{"formula": "AgPO3", "sg": "R3m", "xc": "PBE0@PBE", "computed direct band gap [eV]": 4.329}